Computed values

According to DFT (PBEsol), a (110) film of ScAg (about 10 Å thick) has a workfunction of 3.66 eV. According to DFT (PBEsol), S_Pt× in a sheet of PtS₂ (with +2% equibiaxial in-plane strain applied to a 36-atom cell) has an IP of 5.60 eV. At the DFT (r2SCAN) level, Hf_Ti in C54-TiSi₂ (substituted fraction x = 1/12) shows a density of states within about 0.4 eV of the Fermi energy of 0.329 states/eV per atom. At the PET-MAD-S 1.6 (machine-learned potential) level, AuGaAl (R-3m) shows a ΔH_f of -0.35 eV atom⁻¹. When undoped La2O3 (P-3m1) is measured, the band gap is 5.5 eV. According to PBE0@PBE, V_O× (6-fold site) in A-La₂O₃ (30-atom supercell) has a calculated largest E_g near the Fermi energy of 4.070 eV and a calculated occupied-unoccupied gap of 1.882 eV. According to PET-OMat-S (machine-learned potential), the (0001) surface plane of TaMo₄ (R-3m) (18.2 Å slab) has a surface formation energy of 2.86 J/m^2. At the MACE-MPA-0 (machine-learned potential) level, ScAl₃O₆ (R3) shows a bulk elastic modulus of 204 GPa. At the r2SCAN+rVV10 level, an atomically thin sheet of MoSeTe (remark: doubtful) shows a conduction band minimum below the vacuum level of 4.37 eV. At the DFT (LDA) level, the (1 0 0) surface plane of InI (Cmcm) (7.1 Å slab) shows an IP of 5.48 eV. According to SevenNet-0 (machine-learned potential), LaYO₃ (P3m1) has a volume of 15.3 A^3/atom. According to optB88-vdW, Hf2Ti2N4Br3Cl (Pm) has an enthalpy of mixing ΔH_mix from the P21/m end members HfTiN₂Cl₂ and HfTiN₂Br₂ of -3.287 meV per atom. At the rev-vdW-DF2 level, SrCaBr₄ (R-3m) shows a ΔH_f of -2.35 eV atom⁻¹.